DFT results

ZnAlPSe (Pbam); r2SCAN meta-GGA; formation energy -0.74 eV atom⁻¹
AcTh₂P₂ (#129); r2SCAN meta-GGA; formation energy -1.36 eV atom⁻¹
ThPt₅Ge (#166); r2SCAN meta-GGA; formation energy -0.81 eV atom⁻¹
HfNi3B4 (P63/m); DFT (PBE); formation energy -0.39 eV atom⁻¹
caesium nitrite (#63); r2SCAN+rVV10; formation energy -1.04 eV atom⁻¹; vs measured: CsNO2 (Pm-3m): formation enthalpy -369.45 kJ/mol (298.15 K)
tripotassium arsenide (#225); r2SCAN+rVV10; formation energy -0.45 eV atom⁻¹; vs measured: K3As (P63/mmc): formation enthalpy -0.4825 eV/atom (298 K)
NaZr2TiF11 (C2/m); r2SCAN meta-GGA; formation energy -3.75 eV atom⁻¹
CsLuBr₃ (#194); r2SCAN meta-GGA; formation energy -1.86 eV atom⁻¹
ZrFeSi (#62), ISPIN = 1; r2SCAN meta-GGA; formation energy -0.63 eV atom⁻¹
Fe₃NiBeSi₃ (#146); r2SCAN meta-GGA; formation energy -0.30 eV atom⁻¹
TlAg4VO4 (F-43m); r2SCAN+rVV10; formation energy -1.07 eV atom⁻¹
CsNiF₄ (#123); r2SCAN+U; formation energy -2.33 eV atom⁻¹
LiSrF₃ (#167); r2SCAN0; formation energy -3.85 eV atom⁻¹
RbBe4As3 (P4/mmm); r2SCAN meta-GGA; formation energy -0.35 eV atom⁻¹
SrThBr6 (Pmma); r2SCAN+rVV10; formation energy -2.11 eV atom⁻¹
LiMnAs (#129); r2SCAN meta-GGA; formation energy -0.71 eV atom⁻¹